DFT results

When CeMnSi (space group P4/nmm) is calculated with r2SCAN, the magnetic moment per atom is 0.00 Bohr magnetons per atom.
When Ba7CoV6O21Cl4 (space group Cmcm) is calculated with r²SCAN+U (remark: the magnetic order is undecided), the magnetic moment per atom is 0.08 Bohr magnetons per atom.
We ran HSEsol on Cs2Te (space group Pnma) and found that its magnetic moment per atom is 0.00 Bohr magnetons per atom.
We ran r2SCAN on ZrSb (space group Cmcm) (remark: the magnetic order is undecided) and found that its magnetic moment per atom is 0.23 Bohr magnetons per atom.
When Li2ZnSi (space group P6_3/mmc) is calculated with r2SCAN, the magnetic moment per atom is 0.00 Bohr magnetons per atom.
When Rh2Th2O7 (space group Fd-3m) is calculated with r2SCAN, the magnetic moment per atom is 0.00 Bohr magnetons per atom.
We ran r2SCAN on FeNi4Al (space group P4/mmm) and found that its magnetic moment per atom is 0.75 Bohr magnetons per atom.
When LaRuAl (space group Pnma) is calculated with r2SCAN, the magnetic moment per atom is 0.00 Bohr magnetons per atom.
When CaLa2ZrO6 (space group P2_1) is calculated with r2SCAN, the magnetic moment per atom is 0.00 Bohr magnetons per atom.
When CsY3Al4Te2 (space group P-6m2) is calculated with r2SCAN, the magnetic moment per atom is 0.00 Bohr magnetons per atom.
We ran HSE06 on LiGaAl2O2N2 (space group P2_1) and found that its magnetic moment per atom is 0.00 Bohr magnetons per atom.
We ran r²SCAN+rVV10 on LiSr2Zn2As3 (space group P6_3/mmc) and found that its magnetic moment per atom is 0.00 Bohr magnetons per atom.
We ran r2SCAN on La3V2N6 (space group I4/mmm) and found that its magnetic moment per atom is 0.00 Bohr magnetons per atom.
When Pt3ZnGa2 (space group P4/mmm) is calculated with r2SCAN, the magnetic moment per atom is 0.00 Bohr magnetons per atom.
When Mg2HfO4 (space group I4/mmm) is calculated with HSE06, the magnetic moment per atom is 0.00 Bohr magnetons per atom.
We ran r2SCAN on YSeS (space group P2_1/c) and found that its magnetic moment per atom is 0.00 Bohr magnetons per atom.